Calculated properties

According to PBEsol, the (100) surface of alpha-Na₂UO₄ (14.2 Å film) has a surface energy of 0.53 J/m².
According to PBEsol, substitutional scandium on the zirconium site in ZrPt₅Sb (P4/mmm) (1 in 4) has a substitution energy of -0.28 eV.
At the LDA level, the (110) surface of PdAsO₄ (I4₁md) (9.2 Å film) shows a density of states within about 0.2 eV of the Fermi level of 0.360 states/eV per atom.
According to GAM, a neutral zinc antisite on the molybdenum site in MoPd₆Zn (P4/mmm) (32-atom cell) has a density of states within about 0.4 eV of the Fermi level of 0.698 states/eV per atom.
At the r2SCAN level, TaW₆ (R3̄) shows a density of states within about 0.2 eV of the Fermi level of 0.342 states/eV per atom.
At the r2SCAN level, a neutral Ge vacancy in Ta2Ge (I4/mcm) (24-atom cell, Ta-rich) shows a formation energy of 1.27 eV.
At the HSE06 level, substitutional cobalt on the germanium site (site 1 of 2) in α-Ge₃N₄ (1 in 12) (remark: doubtful) shows a calculated widest gap near the Fermi level of 0.855 eV.
At the HSE06 level, substitutional germanium on the oxygen site (next to 2 Si) in Bi₂Si₃O₉ (P6₃/m) (1 in 18) (remark: doubtful: the cell isn't fully relaxed) shows a calculated widest gap near the Fermi level of 2.392 eV and a calculated gap between filled and empty levels of 2.392 eV.
At the HISS level, the (110) surface of Mo2RuCu (P4mm) (6.7 Å film) (remark: doubtful: it includes the strain energy of another functional's geometry) shows a surface energy of 2.59 J/m².
At the r2SCAN level, substitutional mercury on the zinc site in TaRh₂Zn (I4/mmm) (1 in 8) shows a density of states within about 0.4 eV of the Fermi level of 0.314 states/eV per atom.
According to PBEsol, lithium at a substitutional site in hexagonal-diamond Ge (1.39% Li) has a calculated gap between filled and empty levels of 0.000 eV.
According to r2SCAN, the (11-20) surface of KScSe2 (R3m) (13.8 Å film) has an ionization energy of 4.54 eV.